Computed values

Compound, Symmetry, System, Method, Remark, Result
GeSi7, Pmm2, +3% uniaxial strain along [001], LDA, -, calculated minimum direct band gap 0.698 eV
MoTaW₂, "Immm, No. 71", -, r2SCAN, -, maximum first-shell Ta–neighbour separation r_max 2.804 Å
CuLaO₂, "Pmma, No. 51", -, PBEsol, doubtful: the gap is so narrow that the bands may be inverted, hole effective mass m_h* harmonically averaged over directions 1.018 m0
β-Si3N4, P63/m, +1.5% biaxial strain in the (0001) plane, GFN1-xTB (tight binding), -, E_strain 6.453 meV/atom; direction-averaged in-plane stress σ_ip (positive for tension) 5.978 GPa
wurtz-stannite Cu₂MgSe₄Si, -, under uniaxial strain of +1.2% in the [010] direction, PBEsol, -, E_strain 0.620 meV/atom; tension-positive uniaxial stress 0.771 GPa
KLaIn2Br6, R3, -, r²SCAN+rVV10, doubtful, hole effective mass m_h* harmonically averaged over directions 2.135 m0
Sr2AuCu, Fm-3m, -, SevenNet-l3i5 (machine-learned potential), -, longitudinal wave velocity of the polycrystalline aggregate 2.753 km s⁻¹; isotropic aggregate V_S 1.404 km s⁻¹; Debye temperature (elastic) 153.9 K
AuCTi₂, "R-3m, No. 166", -, r2SCAN, -, resistivity–mean free path product in the basal plane 10.26 10⁻¹⁶ Ω m²; ρλ figure of merit for c-axis transport 24.83 10⁻¹⁶ Ω m²
CsSbCl6, R-3, -, r2SCAN, -, m_e* 1.18 m0
ordered In₀.₅Al₀.₂₅Ga₀.₂₅S, "C2, No. 5", -, PBEsol, -, bulk elastic modulus 9 GPa
Hf₃Mg₂, "R-3m, No. 166", -, vdW-DF-C09, -, mean density of states in a window of roughly ±0.2 eV centred on E_F 1.264 states/eV per atom
Au₂CuSn, "R3m, No. 160", -, r2SCAN, -, unit-cell parameter a 4.311 Å; c-axis lattice parameter 14.11 Å; theoretical density 12.64 g/cm3; avg. NN distance r_NN 2.631 Å; shortest Cu–X distance (X in the first shell) 2.612 Å; maximum first-shell Cu–neighbour separation r_max 2.669 Å
ordered Mg₀.₂₅Cd₀.₇₅Se₀.₂₅S₀.₂₅Te₀.₅, "Pm, No. 6", -, HSE12, -, longitudinal wave velocity of the polycrystalline aggregate 3.697 km s⁻¹; isotropic aggregate V_S 1.797 km s⁻¹; Debye temperature (elastic) 192.7 K
F₆Na₂PbZn, "Fm-3m, No. 225", -, PBEsol, -, lowest Γ-point phonon frequency excluding acoustic modes (imaginary reported as negative) -132.0 cm⁻¹; mean clamped-ion dielectric constant 2.542; long-wavelength index of refraction (isotropic average) 1.594; linear birefringence (e-ray index minus o-ray index) 0.000
ordered In₀.₅Ga₀.₅P₀.₅Sb₀.₅, "P3m1, No. 156", -, HSE06, -, mean density of states in a window of roughly ±0.2 eV centred on E_F 0.058 states/eV per atom
spinel GeNi₂O₄, -, -, rigid-ion Morse (force field), -, lowest Γ-point phonon frequency excluding acoustic modes (imaginary reported as negative) 160.3 cm⁻¹